crystal, space group, theory, remark, mixing energy relative to ZrHg and PdHg in the P4/mmm structure [meV per atom]
ZrPd3Hg4, I4/mmm, r2SCAN, doubtful: the cell and its end members may not have kept one structure, 129.0